{"formula": "α-cristobalite SiO₂(101) surface with 4.9 single silanol groups per nm²", "case": "C atom (in C12H14O3Y; bonded to H, O, 2 C and Y) of the adsorbed product of the step O-Y(MeCp)2* + O3 → O-Y(MeCp)(MeCpO3)* (earlier: Y(MeCp)3 binds at O-H and loses MeCp as MeCpH), coverage = 0.61/nm2", "xc": "HSE06 ΔSCF on r2SCAN+rVV10 geometries", "remark": "its lab check passed, but had no case like this; the product may have lower forms", "core-level C 1s binding energy (from the vacuum level of the adsorbate-free surface, calibrated to one measured line) [eV]": 291.73}
{"formula": "the reaction Al(CH3)3* + CuI* → Al(CH3)3I* + Cu* on Al/Cu-terminated θ-CuAl2(101)", "xc": "r2SCAN+rVV10//rev-vdW-DF2", "remark": "this method puts whole depositions too far uphill", "reaction energy (each species adsorbed separately) [eV]": 0.44}
{"formula": "Sr and Sn co-doped wurtzite GaN (12.5% and 12.5% of cation sites, respectively)", "case": "σ = 0, Ga₃₆Sr₆Sn₆N₄₈ SQS (one configuration), homogeneous P reversal, wurtzite → h-BN-like → inverted wurtzite", "xc": "HSE06 on r2SCAN+rVV10 geometries", "remark": "not checked against measurements", "switching barrier [meV per formula unit]": 390.9}
{"formula": "bare Si(001) slab with the (2×1) reconstruction", "case": "band of the symmetric N-H stretch of NH2 bonded to Ge (one mode per cell) at the reacting site after the step NH3(g) → NH2* + H* (at neighbouring atoms of two dimers in one row (bare Ge and bare Ge)), cell area 2.4 nm²", "xc": "PBEsol", "remark": "not checked against measurements; the product may have lower forms", "infrared intensity (per cell, field normal to the surface) [km/mol]": 2.7}
{"formula": "Zn(C₂H₅)₂ on C₂H₅-precovered Rh(111) (5.0 C₂H₅/nm²)", "case": "surface cell area 1.01 nm²", "xc": "rev-vdW-DF2", "remark": "an adsorbed state may be short-lived; only a state on top of the layer, and a chemisorbed one may have been missed", "Zn-C bond length within the adsorbate [Å]": 1.95, "longest C-C bond length within the adsorbate [Å]": 1.54}
{"formula": "Al(CH₃CH(CH₂)CH₃)3F* + RuF₄* → Al(CH₃CH(CH₂)CH₃)2F* + Ru(CH₃CH(CH₂)CH₃)F₄* on the Al/Ru-terminated RuAl(110) surface", "xc": "harmonic transition-state theory on rev-vdW-DF2", "remark": "this method missed its lab check on barriers; the barrier may be too low, as DFT didn't follow the whole path", "log10 of the forward rate constant in s⁻¹ (200 °C, per site at unit coverages)": 2.6, "log10 of the forward rate constant in s⁻¹ (300 °C, per site at unit coverages)": 4.5, "log10 of the forward rate constant in s⁻¹ (400 °C, per site at unit coverages)": 5.9, "log10 of the backward rate constant in s⁻¹ (300 °C, per site at unit coverages)": -1.7}
{"formula": "hydroxylated monoclinic HfO₂ (1̄11) facet with 2.3 terminal OH and 2.3 μ-OH groups per nm²", "case": "C atom (in C9H17N2Zr; bonded to 3 H and N; one of 4 alike) of the adsorbed product of the step O-H* + ZrCp(NMe2)3 → O-Zr(C5H5)(NMe2)2* + HNMe2, coverage = 0.76/nm2", "xc": "PBEsol ΔSCF on r2SCAN+rVV10 geometries", "remark": "not checked against measurements; the product may have lower forms", "core-level C 1s binding-energy shift (relative to C bonded to 3 H and N in gaseous ZrCp(NMe2)3) [eV]": -0.62}
{"formula": "pristine Al(111) slab", "case": "band of the umbrella of CH3 bonded to C (3 modes per cell) at the reacting site after the step Ru(dmbd)(CO)3 → Ru(dmbd)(CO)2* + CO* (dmbd = 2,3-dimethylbutadiene), cell area 1.1 nm²", "xc": "rev-vdW-DF2", "remark": "not checked against measurements; the product may have lower forms", "infrared intensity (per cell, field normal to the surface) [km/mol]": 1.7}
{"formula": "MoI₄* + Si* → MoI₃* + SiI* on Si-terminated tetragonal MoSi₂(112) with a Si precoverage of 16.9 per nm²", "case": "surface cell area 1.24 nm²", "xc": "harmonic transition-state theory on r2SCAN+rVV10//rev-vdW-DF2", "remark": "the same calculation in rev-vdW-DF2 missed its lab check on clean surfaces' barriers; the surface itself rearranges; the layer rearranges into a lower form than its reference; the layer has a lower arrangement that the search missed; the barrier may be too high, as the path starts above the reactants' lowest state; may be too fast, as any rise to the separated fragments isn't counted", "log10 of the forward rate constant in s⁻¹ (200 °C, per site at unit coverages)": -3.7, "log10 of the forward rate constant in s⁻¹ (300 °C, per site at unit coverages)": -0.8, "log10 of the forward rate constant in s⁻¹ (400 °C, per site at unit coverages)": 1.2}
{"formula": "bixbyite In₂O₃", "case": "O-site Te (TeO), net spin moment: 1 μB for charge +5, 0 μB for charge +4", "xc": "r2SCAN + one-dimensional multiphonon theory with HSE06 coupling", "remark": "one charge is never the lowest (negative U); it has rearranged away from the named sites; an unsure charge correction; one charge would lose its carrier to a band; from an extrapolated curve; other routes probably dominate; depends on where the coupling is taken; such values missed their lab check badly, and real capture can be far faster", "direct multiphonon capture cross-section at 300 K (electron capture at charge +5) [cm²]": 1.9e-16}
{"formula": "amorphous indium gallium zinc oxide with an atomic ratio of In:Ga:Zn = 2:3:1", "case": "In atom (bonded to 5 O and 1 H; to 5 O without the defect; 1.96 Å from the defect) at interstitial H (charge -1; as H on metal; nearest metals In at 1.9 Å, In at 2.0 Å, Ga at 2.7 Å, In at 3.1 Å and Zn at 3.2 Å)", "xc": "HSE06 on r2SCAN geometries", "remark": "such values missed their lab check, which had only other elements; a learned potential made the glass; usually not the lowest form at this charge; includes a lasting rearrangement of the glass", "quadrupole coupling C_Q of ¹¹⁵In [MHz]": 183}
{"formula": "CdTe (F-43m) with Sb on 6.25% of the Te sites (9.0×10²⁰ cm⁻³)", "case": "periodic array of neutral dopants, at the undoped r2SCAN+rVV10 lattice, no spin-orbit coupling", "xc": "TASK on r2SCAN geometries", "remark": "the same calculation in HSE06 missed its lab check", "calculated change in the band gap on doping (between the host-like band edges) [eV]": -0.142}
{"formula": "H₃O⁺-driven hydrolytic Si–O bond breaking in aqueous solution for Si(CF₃)(OH)₂–OSiH₃, a cluster model of a low-k film or silane monolayer", "case": "3 extra explicit H2O, [etchant] = 1 M, associative pathway", "xc": "ωB97M-V/SMD//B3LYP-D4", "remark": "this method missed its lab check; probably too high, as the hydronium must stay beside the bond", "gas-phase electronic part of the Gibbs energy barrier at 25 °C [kJ/mol]": -17.4, "continuum solvation part of the Gibbs energy barrier at 25 °C [kJ/mol]": 33.4, "zero-point part of the Gibbs energy barrier at 25 °C [kJ/mol]": 6.4, "thermal enthalpy part of the Gibbs energy barrier at 25 °C [kJ/mol]": -4.2, "entropic (-TΔS) part of the Gibbs energy barrier at 25 °C [kJ/mol]": 64.4}
{"formula": "a-Ga-Zn-O (cation ratio Ga:Zn = 1:1)", "case": "O atom (bonded to 2 Ga and 1 Zn; 1.95 Å from the defect) at interstitial H (charge -1; as a hydroxyl; nearest metals Zn at 2.5 Å, Ga at 2.6 Å, Ga at 2.6 Å, Zn at 2.7 Å and Zn at 2.9 Å)", "xc": "LAK on r2SCAN geometries", "remark": "such values missed their lab check; a learned potential made the glass; metals trap two of the electrons; the sign means little, as η is near 1", "quadrupole coupling C_Q of ¹⁷O [MHz]": 4.37}
{"formula": "P substituting for Si at the coincidence interface of C54 TiSi₂(001) with Ti-terminated TiN(111)", "case": "one solute atom per 1.38 nm², matched at 7:19 surface cells, rotated by 4.2°, TiN strained by -3.1% and -3.6%, with a the shortest axis and c the longest", "xc": "RPBE", "remark": "not checked against measurements; an idealized interface, with no sites tried inside the TiN; the host has moments that may be an artifact; the interface was relaxed in a higher electronic state", "segregation energy from a substitutional site in bulk TiSi2 (negative if bound) (most stable site) [eV]": -0.57}
{"formula": "substitutional Sn on one Si site 5.6 Å below the Si-terminated ZrSi₂(021) surface", "case": "b > a > c", "xc": "rev-vdW-DF2", "height of Sn above the clean surface's top atoms [Å]": -5.59, "displacement of Sn from the lattice site [Å]": 0.16, "distance from Sn to the nearest Si [Å]": 2.61, "distance from Sn to the nearest Zr [Å]": 2.78, "Bader charge of Sn [e]": -0.57, "largest displacement of a host atom [Å]": 0.22}
{"formula": "a bilayer of SnSSe (S-Sn-Se from the bottom) on PtSe2 in AbC BaC stacking", "case": "sites lettered from the bottom, anions in capitals, strained to a common lattice", "xc": "rev-vdW-DF2 with spin-orbit coupling", "remark": "not checked against measurements", "valence band maximum relative to the vacuum above (at 0.31 of the way from Γ to K) [eV]": -5.488, "share of the valence band maximum on layer 1 from the bottom [%]": 86, "share of the valence band maximum on layer 2 from the bottom [%]": 14, "conduction band minimum relative to the vacuum above (at M) [eV]": -5.267, "share of the conduction band minimum on layer 1 from the bottom [%]": 8, "share of the conduction band minimum on layer 2 from the bottom [%]": 92}
{"formula": "Pca2₁ HfO₂ with Ba on 6.25% and Ta on 12.5% of the cation sites", "case": "unstressed, one Hf₂₆Ta₄Ba₂O₆₄ SQS, uniform polarization inversion, SA-type oxygen displacement across the cation planes, Pbcm structure on the path", "xc": "PBEsol", "remark": "the same calculation in r2SCAN+rVV10 missed its lab check; real films switch at far lower fields", "intrinsic coercive field from the path's steepest slope (forward) [MV/cm]": 15.0, "intrinsic coercive field from the path's steepest slope (backward) [MV/cm]": 16.6}
{"formula": "amorphous In-Zn oxide (In:Zn = 1:5)", "case": "Zn atom (bonded to 4 O; 2.91 Å from the defect) at an O vacancy holding two H (charge 0; as two H on metals; the missing O was bonded to 2 In and 2 Zn; nearest metals Zn at 2.1 Å, Zn at 2.1 Å, In at 2.2 Å, In at 2.8 Å and Zn at 3.2 Å)", "xc": "r2SCAN", "remark": "such values missed their lab check; a learned potential made the glass", "quadrupole coupling C_Q of ⁶⁷Zn [MHz]": 15.0, "field-gradient asymmetry η": 0.15}
{"formula": "Al(CH₃)₃ on N(CH₃)₂-precovered Mo(110) (4.5 N(CH₃)₂/nm²)", "case": "surface cell area 1.12 nm²", "xc": "rev-vdW-DF2", "net Bader charge on the adsorbate [e]": -0.01, "work function change on adsorption [eV]": 0.15, "highest harmonic wavenumber of the adsorbate [cm-1]": 3005}
{"formula": "amorphous SiBCN with 8% H (modelled as Si28B24N54C8H10)", "case": "reaction B-N + HBr → B-Br + H-N of one molecule with one B-N bond, at one 1.44 Å bond picked as typical, with the attacked B bonded to 2 N and 1 C, and the leaving N to 1 H and 2 B at angles of 104° and 114° to the bond, in the product", "xc": "r2SCAN+rVV10", "remark": "the glass is a bond-switching model; the molecule splits at another bond first", "distance from the attacked B to the leaving N [Å]": 4.25, "distance from the attacked B to the molecule's Br [Å]": 1.98, "distance from the molecule's Br to the transferred H [Å]": 4.90, "distance from the leaving N to the transferred H [Å]": 1.01}
{"formula": "clean InN(10-10)", "case": "reaction AlCl3(g) → AlCl2* + Cl* (dissociative adsorption; AlCl2 goes to the N atom and Cl to the In atom) at two top atoms that face each other across a trough (bare In and bare N), 1.61 nm² cell", "xc": "r2SCAN+rVV10", "remark": "not checked against measurements", "adsorption energy before reaction (negative if bound) [eV]": -3.82, "reaction energy (from the separated reactants to the product) [eV]": -3.99}
{"formula": "GaN:Li,Zr (12.5 and 25 cat%, respectively), layered hexagonal structure with the layers fixed flat", "case": "0 GPa, Ga₃₀Zr₁₂Li₆N₄₈ quasirandom supercell, single configuration", "xc": "r2SCAN+rVV10", "effective coordination number of N": 4.0, "mean bond length of N [Å]": 2.027}
{"formula": "a free-standing (110) film of 6 cation layers cut from rutile (P42/mnm) TiO2", "case": "2×1 cell, bare, doped with 1 Zn for Ti and 1 O vacancy per 38 Å² cell, dopants in the middle layers", "xc": "r2SCAN on r2SCAN+rVV10 geometries", "remark": "not checked against measurements", "solution energy (taking up wurtzite ZnO and giving off rutile TiO2) [eV per Zn]": 1.603, "magnitude of the change on doping in the vacuum-level step [eV]": 0.31}